Calculated properties

Within harmonic transition-state theory on r2SCAN+rVV10//rev-vdW-DF2, the reaction Rh(acac)(cod)* → Rh(cyclo[CH2CH2CHCHCH2CHCHCH])(acac)* + H* on Rh(211) (acac: acetylacetonate, cod: 1,5-cyclooctadiene) (remark: the same calculation in rev-vdW-DF2 missed its lab check on barriers; the slab's lower magnetic state isn't used) is found to have a log10 of the forward rate constant in s⁻¹ at 200 °C of 9.0, a log10 of the forward rate constant in s⁻¹ at 300 °C of 9.7, a log10 of the forward rate constant in s⁻¹ at 400 °C of 10.3, a log10(k$_{rev}$/s⁻¹) at 300 °C, per site at unit coverages of -5.6 and a log10 of the probability of reaction per surface impingement from the gas at 300 °C of 0.0.
An O atom (bonded to 1 In, 2 Ga and 1 Zn; 3.65 Å from the defect) at interstitial H (charge +1; as a hydroxyl; nearest metals Ga at 2.3 Å, Ga at 2.7 Å, Zn at 2.7 Å, In at 2.8 Å and Zn at 3.0 Å) in amorphous InGaZnO4 (cooled at 270 K/ps) was studied in DFT-r2SCAN (remark: such values missed their lab check; a learned potential made the glass), where its C_Q (e²qQ/h) of ¹⁷O equals 3.35 MHz and its asymmetry parameter of the nuclear quadrupole interaction equals 0.77.
Within r2SCAN-D4//ωB97X-D3(BJ), the gas-phase dissociative ionization e⁻ + InH2(NEtMe) → InH(NEtMe) + H⁺ + 2 e⁻ (remark: not checked against measurements) is found to have a thermochemical threshold at 0 K of 16.50 eV.
the Ge wet-etch step modeled by Ge-Ge cleavage of the GeH(OH)$_{2}$-GeH$_{3}$ cluster with F⁻(aq) (3 further explicit waters, etchant at 1 mol/L, an alternative to the lowest path found, associative path) was studied in LC-ωPBE-D3(BJ)/SMD//B3LYP-D4 (remark: this method missed its lab check; ωB97M-V's barriers for Ge and SiGe are far above those from measured etch rates), where its Gibbs energy of activation at 25 °C taken as the largest increase from the reactants or any preceding minimum equals 138.3 kJ mol⁻¹.
Within scalar-relativistic Hartree-Fock, the isolated neutral Xe–Lu diatomic system (lowest electronic state found, relative to the separate atoms) (remark: not checked against measurements) is found to have a potential energy of interaction with the atoms 0.4 Å apart of 8307.9 eV, a potential energy of interaction with the atoms 0.45 Å apart of 5715.5 eV, a potential energy of interaction with the atoms 0.5 Å apart of 4063.3 eV, a potential energy of interaction with the atoms 0.6 Å apart of 2210.7 eV, a potential energy of interaction with the atoms 0.7 Å apart of 1265.6 eV and a potential energy of interaction with the atoms 0.8 Å apart of 753.3 eV.
Within DFT-r2SCAN, an O atom (bonded to 2 In and 1 Ga at 1.90 to 2.09 Å) in amorphous In-Ga-Zn oxide (In:Ga:Zn = 4:1:1) (defect-free, quenched sample 3) (remark: such values missed their lab check; a learned potential made the glass) is found to have a C_Q (e²qQ/h) of ¹⁷O of 4.75 MHz and an asymmetry parameter of the nuclear quadrupole interaction of 0.55.
An O atom (bonded to N, and to Ru of the surface) of intact adsorbed N2O on uncovered (0001) face of ruthenium (coverage 0.99 per nm²) was studied in r2SCAN ΔSCF on r2SCAN+rVV10 geometries (remark: not checked against measurements; at best metastable, as a reacted form is lower), where its O 1s BE shift (after adding the work function of the surface without adsorbates, reference: O attached to N in N$_{2}$O vapor) equals -6.66 eV, its initial-state term of ΔE$_{B}$(O 1s) relative to O attached to N in N$_{2}$O gas, after adding the work function Φ of the adsorbate-free surface equals -1.51 eV and its O 1s BE shift due to final-state effects, referenced to O bound to N in N$_{2}$O vapor (WF of the adsorbate-free surface added to the BE) equals -5.15 eV.
Within r2SCAN + T-matrix and Boltzmann transport, interstitial B in MgO in Fm-3m (charge +3, no free-carrier scattering, 1e20 defects/cm³) (remark: this method missed its lab check on dopants that give free carriers; the defect's scattering is probably a little low) is found to have an average inverse relaxation time for phonon-defect scattering at 2 THz of 7.1 ns⁻¹, an average inverse relaxation time for phonon-defect scattering at 3 THz of 37 ns⁻¹, an average inverse relaxation time for phonon-defect scattering at 4 THz of 110 ns⁻¹, an average inverse relaxation time for phonon-defect scattering at 6 THz of 240 ns⁻¹, an average inverse relaxation time for phonon-defect scattering at 8 THz of 230 ns⁻¹ and an average inverse relaxation time for phonon-defect scattering at 12 THz of 290 ns⁻¹.
Within PBEsol ΔSCF on HSE06 geometries, an In atom (bonded to 3 O at 2.17 to 2.35 Å and 2 P at 2.54 to 2.55 Å; 0.6 Å into the InP from the interface) in a stack of HfO$_{2}$ film on the In-terminated InP(001) substrate (remark: atoms' shifts narrowly missed their lab check; one small model of the interface) is found to have an E$_{B}$ − ⟨E$_{B}$⟩ for In 3d (average taken inside the InP) of -0.07 eV, an In 3d BE shift due to initial-state effects, relative to the average BE inside the InP of -0.43 eV and a final-state contribution to the In 3d core-level shift relative to the mean line inside the InP of 0.36 eV.
Within a collision-limit estimate on CCSD(T)//PBE0-D3(BJ), the gas-phase reaction TaEt → Ta + Et (remark: not checked against measurements; spin-orbit coupling is treated only roughly) is found to have a common logarithm of an upper bound on the high-pressure-limit rate constant in s⁻¹ at 200 °C of -5.3, a common logarithm of an upper bound on the high-pressure-limit rate constant in s⁻¹ at 300 °C of -1.6 and a common logarithm of an upper bound on the high-pressure-limit rate constant in s⁻¹ at 400 °C of 1.0.
Within r2SCAN+rVV10//rev-vdW-DF2, the reaction MoF5* → MoF4* + F* on Mo(110) (remark: the same calculation in rev-vdW-DF2 missed its lab check; it probably has a faster way to split) is found to have a forward activation barrier from the adsorbed reactant of 0.08 eV and a transition-state level on the energy profile, with the gas-phase reactant as zero of -4.44 eV.
Within DFT-r2SCAN, Li on Zr's site in monoclinic ZrO2 in P21/c (in its lowest form at each charge) (remark: a doubtful state; not checked against measurements) is found to have a (0/1-) acceptor level above the valence band of 0.83 eV, a shift per unit pressure of the (0/-1) defect level measured from the valence band edge, E$_{T}$ − E$_{V}$ of -4 meV/GPa and a pressure derivative of the (0/-1) level depth below the conduction-band minimum of 5 meV/GPa.
A C atom (in a molecule with no bond to the surface; bonded to 2 H, N and C; one of 2 alike) of intact adsorbed trimethyl(pyrrolidino)silane on hydroxylated α-cristobalite SiO$_{2}$(101) (single silanols, 4.9 OH/nm²) (coverage 0.61 per nm²) was studied in PBEsol ΔSCF on r2SCAN+rVV10 geometries (remark: its lab check passed, but had no case like this), where its carbon 1s ionisation energy referred to the adsorbate-free surface's vacuum level after calibration against a single measured line equals 291.20 eV.
Within PBEsol (partly with r2SCAN force constants) + T-matrix and Boltzmann transport, a substitutional vanadium impurity in Si (charge -1, 2 unpaired electrons, no free-carrier scattering) (remark: the same calculation in r2SCAN missed its lab check on dopants that give free carriers; leaves out scattering by the defect's spin or reorientation; from a small supercell, whose images affect the defect strongly) is found to have a lattice thermal conductivity κ$_{L}$ (300 K, 1e17 defects/cm³) of 131 W/(m K), a lattice component of the thermal conductivity at 300 K with 1 × 10¹⁸ defects per cm³ of 128 W/(m K), a κ$_{lat}$(300 K) at a defect concentration of 1×10¹⁹ cm⁻³ of 110 W/(m K), a κ$_{latt}$(300 K) at a defect concentration of 1×10²⁰ cm⁻³ of 67.7 W/(m K) and a phononic thermal conductivity at 300 K with 1 × 10²¹ defects per cubic centimetre of 27.1 W/(m K).
the reaction of [Cu(NH$_{3}$)(H$_{2}$O)$_{4}$]²⁺ with NH$_{3}$ in water to give [Cu(NH$_{3}$)$_{2}$(H$_{2}$O)$_{4}$]²⁺ was studied in r2SCAN-D4/SMD//B3LYP-D4 with no outer waters (remark: the same calculation in ωB97M-V/SMD missed its lab check; the method's mean absolute error on like measurements is 8.8 log units), where its base-10 logarithm of the binding constant K at 25 °C equals 8.4.
N on O's site in amorphous Ga-Zn oxide (Ga:Zn = 1:1) (at an O site originally bonded to Ga at 1.83 Å, Zn at 1.97 Å, Zn at 2.07 Å, Zn at 2.31 Å) was studied in DFT-HSE06 (remark: a learned potential made the glass; not checked against measurements, and a related check on crystals missed; one site in one model), where its ΔE$_{rxn}$ of O vacancy filling (½N$_{2}$ reference, charge 0 → -1, E$_{F}$ = E$_{C}$, negative when favored) equals -0.19 eV and its ΔE$_{rxn}$ of O vacancy filling (½N$_{2}$ reference, charge +2 → -1, E$_{F}$ = E$_{C}$, negative when favored) equals -2.15 eV.